When sodium hafnium tantalum oxide (Na₂HfTaO₆) [No. 123] is calculated with r²SCAN, the mean density of states in a window of roughly ±0.2 eV centred on E_F is 0.516 states/eV per atom. We ran v2-sregTM on palladium platinum silicide (PdPt₂Si₄) [No. 166] (-1.6% biaxial strain in the (0001) plane) and found that its mean density of states in a window of roughly ±0.2 eV centred on E_F is 0.336 states/eV per atom. When hafnium niobium phosphide (HfNb₂P) [No. 63] (+1.5% biaxial strain in the (001) plane) is calculated with r²SCAN, the mean density of states in a window of roughly ±0.2 eV centred on E_F is 0.388 states/eV per atom, the energy difference ΔE with respect to the unstrained lattice is 7.100 meV per atom and the average of the two in-plane principal stresses (tension taken as positive) is 4.482 GPa. When Mg₅Zr₄ intermetallic [No. 139] (+2% biaxial strain in the (110) plane, other dimensions held) is calculated with GGA-PBEsol, the mean density of states in a window of roughly ±0.2 eV centred on E_F is 0.744 states/eV per atom, the energy difference ΔE with respect to the unstrained lattice is 7.047 meV per atom and the average of the two in-plane principal stresses (tension taken as positive) is 2.447 GPa.